First-principles data

* OH adsorbed on the O-precovered (7.3 nm⁻²), Si-terminated (112) surface of tetragonal MoSi2, surface cell area 1.24 nm²: rev-vdW-DF2 (remark: the surface itself rearranges; the layer rearranges into a lower form than its reference; the layer has a lower arrangement that the search missed; may include a further rebuilding of the surface) shortest bond from adsorbate O to surface Si 1.84 Å, O-H bond length within the adsorbate 0.98 Å
* gas-phase reaction BCl2(OiPr) → BCl2 + OiPr: CCSD(T)//PBE0-D3(BJ) (remark: not checked against measurements) bond dissociation enthalpy at 298 K 577.7 kJ/mol
* YMgTl in P-62m, r2SCAN structure: DFT-PBEsol mean Fermi velocity 4.15 ×10⁵ m/s
* gas-phase dissociation Te(NH2)(NEtMe) → Te(NEtMe) + NH2: r²SCAN-D4//ωB97X-D3(BJ) (remark: not checked against measurements) bond dissociation energy at 0 K 1.99 eV
* elementary step HCOOH* → HCO* + OH* on Mo(110) at an F precoverage of 7.1 nm⁻², surface cell area 1.12 nm²: rev-vdW-DF2 (remark: not checked against measurements; the layer rearranges into a higher form than its reference, and a lower one may exist) reaction energy (each species adsorbed separately) -1.14 eV
* hydrogenated amorphous silicon (a-Si:H) containing 10% hydrogen (H12Si108 supercell), one HF molecule, most stable site in a single supercell, center 2.31 Å from the nearest unperturbed host atom, shortest guest–host distance d(H–H) = 1.51 Å, static: r²SCAN+rVV10 (remark: a learned potential made the glass; for the intact gas, which may also react with the glass) Bader charge of the molecule -0.08 e, bond length in the molecule 0.951 Å, largest displacement of an atom of the glass 0.11 Å, strain energy of the glass 0.02 eV
* a free-standing (101) film of 6 cation layers cut from tetragonal (P42/nmc) ZrO2, indexed on a 3.6 × 3.6 × 5.2 Å cell, bare, doped with 2 La for Zr and 1 O vacancy per 45 Å² cell, dopants in the middle layers: one-shot HSE06 on r²SCAN+rVV10 orbitals and geometries (remark: not checked against measurements; the doped film is only metastable) solution energy (taking up hexagonal La2O3 and giving off monoclinic ZrO2) -0.01 eV per La
* Si(100)-(2×1), with one H on each dimer atom, bis(cyclopentadienyl)dihydridomolybdenum adsorbed, 1.18 nm² cell, gas at 10 Pa: transition-state theory on r²SCAN+rVV10 (remark: not checked against measurements) log10 of the equilibrium fractional coverage by the intact molecule, ignoring reactions (250 °C) -9.1
* a-InGaZnO (In:Ga:Zn = 1:1:2), In atom (bonded to 6 O at 2.05 to 2.48 Å), no defects, quench #5: LAK on r²SCAN geometries (remark: such values missed their lab check, which had only other elements; a learned potential made the glass) quadrupole coupling C_Q of ¹¹⁵In 82 MHz
* B_Rh in RhSi(011) (structure type MnP, Si termination, depth 0.5 Å), lattice parameters b < a < c, B moves off the lattice site on relaxation: RPBE on rescaled rev-vdW-DF2 geometries (remark: the same calculation in rev-vdW-DF2 missed its lab check on pure metals) substitution energy (B taken from gaseous BH3 minus 3/2 H2, Rh returned to solid Rh) 2.13 eV, segregation energy (from the like site 3.3 Å deep, negative if this site is favored) -0.49 eV
* brookite TiO2 supercell of 8 formula units with 2 Ti replaced by La and 1 O removed, lowest-energy config. found, stress σ = 0, s.g. P1: r²SCAN+rVV10 (remark: not checked against measurements; the brookite cell is probably only metastable; the brookite cell is partly reconstructed; the brookite cell's phonons weren't tested) shortest lattice constant 5.212 Å, middle lattice constant 5.639 Å, longest lattice constant 9.860 Å, volume per formula unit 35.90 Å³, largest displacement from an ideal site 1.13 Å
* gas-phase reaction Zn(N(CH3)2)(C2H5) → Zn(N(CH3)2) + C2H5: a collision-limit estimate on CCSD(T)//PBE0-D3(BJ) with Lindemann falloff (remark: not checked against measurements) log10 of an upper bound on the rate constant in s⁻¹ (300 °C, in 100 Pa of N2) -8.7
* the gas-phase reaction TaCl4Br → TaCl4 + Br: ωB97M(2)//PBE0-D3(BJ) bond dissociation enthalpy at 298 K 286.9 kJ/mol
* reaction of RhCl(CO)2 with HCOOH to form Rh(HCOO)(CO)2 and HCl in the gas phase: transition-state theory with Eckart tunneling on PBE0-D3(BJ)//ωB97X-D3(BJ) (remark: the same calculation in ωB97M-V missed its lab check on rates; overstated, as the saddle lies below the reactants) log10 of the rate constant in cm³ molecule⁻¹ s⁻¹ (100 °C, high-pressure limit) -11.4, log10 of the rate constant in cm³ molecule⁻¹ s⁻¹ (200 °C, high-pressure limit) -12.2, log10 of the rate constant in cm³ molecule⁻¹ s⁻¹ (300 °C, high-pressure limit) -12.7, log10 of the rate constant in cm³ molecule⁻¹ s⁻¹ (400 °C, high-pressure limit) -13.0
* the reaction TaBr2* → TaBr* + Br* on Si-terminated TaSi2(10-12): harmonic transition-state theory on optB88-vdW//rev-vdW-DF2 (remark: the same calculation in rev-vdW-DF2 missed its lab check on barriers) log10 of the forward rate constant in s⁻¹ (200 °C) 10.0, log10 of the forward rate constant in s⁻¹ (300 °C) 10.4, log10 of the forward rate constant in s⁻¹ (400 °C) 10.7, log10 of the backward rate constant in s⁻¹ (300 °C, per site at unit coverages) 10.0
* ligand redistribution Ga(C2H5)3(g) + AlH3(g) → GaH(C2H5)2(g) + AlH2(C2H5)(g): ωB97X-D3(BJ) Ga-H distance (new bond in the first product) 1.58 Å, Ga-H Mayer bond order (new bond in the first product) 0.95, Hirshfeld charge on the Ga in the first product 0.46 e, Al-C distance (new bond in the second product) 1.95 Å, Al-C Mayer bond order (new bond in the second product) 1.03, Hirshfeld charge on the Al in the second product 0.51 e
* oxygen interstitial (O_i) in amorphous Ga-Zn oxide with Ga:Zn = 5:1, at a site where it rests at charge 0 as a peroxide ion, with O bonded to Ga at 1.87 Å, and O bonded to Ga at 1.87 Å, Ga at 2.11 Å, Fermi level at the conduction band minimum, against ½O2: DD-PBE0 (remark: a learned potential made the glass; not checked against measurements, and a related check on crystals missed; one site in one model; includes a lasting rearrangement of the glass) formation energy (charge -2) -3.51 eV
* In2O3 with an amorphous structure, O atom (bonded to 3 In; 2.46 Å from the defect) at interstitial H (charge -1; as a hydroxyl; nearest metals In at 2.6 Å, In at 2.7 Å, In at 2.7 Å, In at 3.2 Å and In at 3.2 Å): DFT-r2SCAN (remark: not checked against measurements; a learned potential made the glass; it may ionize in a larger cell; metals trap two of the electrons, and in HSE06 such forms are almost never as stable as charge +1; includes a lasting rearrangement of the glass; without the cell's charged background, about 0.2 eV higher per unit of positive charge; with the core hole its sign may differ) initial-state O 1s binding-energy shift (relative to its element's mean in the defect-free film) 0.00 eV, initial-state O 1s binding-energy shift (relative to the same atom without the defect) 0.31 eV
* tetragonal (P42/nmc) phase of HfO2 doped with Cd on 6.25% of cation sites, with 3.12% of the O sites vacant for charge compensation, cell and ions relaxed to zero stress, single Hf30Cd2O62 SQS cell: DFT-PBEsol (remark: the same calculation in r2SCAN+rVV10 missed its lab check; the tetragonal cell is distorted, and is tetragonal only on average) energy relative to the polar Pca21 phase 4.8 meV per formula unit
* Ti3B4 in No. 71: TASK (remark: not checked against measurements) ballistic conductance per area (across the (001) plane) 0.409 ×10¹⁵ S/m², ballistic conductance per area (across the (100) plane) 0.724 ×10¹⁵ S/m², ballistic conductance per area (across the (010) plane) 0.415 ×10¹⁵ S/m², ballistic conductance per area (across the (110) plane) 0.614 ×10¹⁵ S/m², ballistic conductance per area (across the (101) plane) 0.714 ×10¹⁵ S/m², ballistic conductance per area (across the (011) plane) 0.418 ×10¹⁵ S/m²
* a-Si3N4 with 4.3 NH2/nm² and 4.3 NH/nm², MoO2Cl2 adsorbed on a full inhibitor layer of dichlorodimethylsilane (bound by SiMe2Cl2 + H* → SiC2H6Cl* + HCl; 2.6 per nm²), less one molecule per cell,, 1.16 nm² supercell, gas pressure 10 Pa: transition-state theory on optB88-vdW//r²SCAN+rVV10 (remark: not checked against measurements; one patch of a glass that a learned potential made; the slab has a lower form; with estimated vibrations) log10 of the equilibrium fractional coverage by the intact molecule, ignoring reactions (400 °C) -4.8
* gaseous In2Br6, the dimer of InBr3, from the crystal with space group C2/m, 2 formula units per primitive cell: rev-vdW-DF2 dipole moment 0.00 D, lowest harmonic wavenumber 3 cm-1
* a-InGaZnO (In:Ga:Zn = 1:3:6), Zn atom (bonded to 4 O; 3.75 Å from the defect) at an O vacancy holding two H (charge +2; as one H on metal and a hydroxyl; the missing O was bonded to 1 Ga and 3 Zn; nearest metals Ga at 1.7 Å, Zn at 2.0 Å, Zn at 2.1 Å, Zn at 2.4 Å and Ga at 3.3 Å): LAK on r²SCAN geometries (remark: such values missed their lab check; a learned potential made the glass; includes a lasting rearrangement of the glass) quadrupole coupling C_Q of ⁶⁷Zn 26.1 MHz
* gaseous SbH2F, name: fluorodihydridoantimony: binary-encounter-Bethe (BEB) theory on Hartree-Fock orbitals with an ωB97M-V threshold (remark: not checked against measurements) electron-impact ionization rate coefficient (Maxwellian electrons, kT = 2 eV) 1.6e-16 m³/s, electron-impact ionization rate coefficient (Maxwellian electrons, kT = 3 eV) 1.3e-15 m³/s, electron-impact ionization rate coefficient (Maxwellian electrons, kT = 5 eV) 8.2e-15 m³/s, electron-impact ionization rate coefficient (Maxwellian electrons, kT = 10 eV) 4.1e-14 m³/s